the elementary step SiHCl<sub>3</sub>* + * → SiHCl<sub>2</sub>* + Cl* on Ru(0001) was studied in harmonic transition-state theory on optB88-vdW//rev-vdW-DF2 (remark: the same calculation in rev-vdW-DF2 missed its lab check on barriers; it probably has a faster way to split; the saddle is mainly another motion than the bond's breaking; further bonds break past the saddle), where its log10 of the forward rate constant in s⁻¹ (200 °C) equals 10.0, its log10 of the forward rate constant in s⁻¹ (300 °C) equals 10.4, its log10 of the forward rate constant in s⁻¹ (400 °C) equals 10.8, its log10 of the backward rate constant in s⁻¹ (300 °C, per site at unit coverages) equals -12.1 and its log10 of the reaction probability per collision from the gas (300 °C) equals -1.0.
the reaction cyclo[C(CHCH)CHCHCHCHCH]* + O* → cyclo[C(CCH)CHCHCHCHCH]* + OH* on Mo(110) was studied in harmonic transition-state theory on optB88-vdW//rev-vdW-DF2 (remark: the same calculation in rev-vdW-DF2 missed its lab check on barriers), where its log10 of the forward rate constant in s⁻¹ (200 °C, per site at unit coverages) equals -6.2, its log10 of the forward rate constant in s⁻¹ (300 °C, per site at unit coverages) equals -2.8, its log10 of the forward rate constant in s⁻¹ (400 °C, per site at unit coverages) equals -0.3 and its log10 of the backward rate constant in s⁻¹ (300 °C, per site at unit coverages) equals 1.7.
Within harmonic transition-state theory on rev-vdW-DF2, the formation of MoNF<sub>3</sub>* and H* from Mo(NH)F<sub>3</sub>* on the Mo/N-terminated β-Mo<sub>2</sub>N(001) slab (remark: this method missed its lab check on barriers) is found to have a log10 of the forward rate constant in s⁻¹ (200 °C) of 3.0, a log10 of the forward rate constant in s⁻¹ (300 °C) of 4.7, a log10 of the forward rate constant in s⁻¹ (400 °C) of 6.0 and a log10 of the backward rate constant in s⁻¹ (300 °C, per site at unit coverages) of 3.6.
Within harmonic transition-state theory on RPBE//rev-vdW-DF2, the reaction Rh(EtCp)(chd)* → Rh(EtCp)* + chd* on Rh(111) (chd: 1,3-cyclohexadiene) (remark: a much lower path may exist; DFT didn't follow the whole path; the reactant is unbound in this method, so this means little) is found to have a log10 of the forward rate constant in s⁻¹ (200 °C) of -15.9, a log10 of the forward rate constant in s⁻¹ (300 °C) of -10.9 and a log10 of the forward rate constant in s⁻¹ (400 °C) of -7.3.
SiFN(CH<sub>3</sub>)<sub>2</sub>* → SiN(CH<sub>3</sub>)<sub>2</sub>* + F* on the Si-terminated (10-11) surface of hexagonal MoSi<sub>2</sub> was studied in harmonic transition-state theory on optB88-vdW//rev-vdW-DF2 (remark: the same calculation in rev-vdW-DF2 missed its lab check on barriers), where its log10 of the forward rate constant in s⁻¹ (200 °C) equals 5.5, its log10 of the forward rate constant in s⁻¹ (300 °C) equals 7.0, its log10 of the forward rate constant in s⁻¹ (400 °C) equals 8.1 and its log10 of the backward rate constant in s⁻¹ (300 °C, per site at unit coverages) equals 6.4.
Within harmonic transition-state theory on optB88-vdW//rev-vdW-DF2, the reaction Ir(acac)3* → Ir(CH3C(O)CC(CH3)O)(acac)2* + H* on Ir(111) precovered with 3.7 NH per nm² (1.61 nm² cell, acac: acetylacetonate) (remark: the same calculation in rev-vdW-DF2 missed its lab check on clean surfaces' barriers; the layer rearranges into a higher form than its reference, and a lower one may exist; the search may have missed a lower arrangement of the layer; may be too fast, as any rise to the separated fragments isn't counted) is found to have a log10 of the forward rate constant in s⁻¹ (200 °C) of 1.9, a log10 of the forward rate constant in s⁻¹ (300 °C) of 3.2 and a log10 of the forward rate constant in s⁻¹ (400 °C) of 4.2.
Within harmonic transition-state theory on rev-vdW-DF2, the elementary step Ti(NH<sub>3</sub>)F<sub>4</sub>* → Ti(NH<sub>3</sub>)F<sub>3</sub>* + F* at the N/Ti-terminated (100) surface of TiN (remark: this method missed its lab check on barriers) is found to have a log10 of the forward rate constant in s⁻¹ (200 °C) of -3.7, a log10 of the forward rate constant in s⁻¹ (300 °C) of -1.1 and a log10 of the forward rate constant in s⁻¹ (400 °C) of 0.8.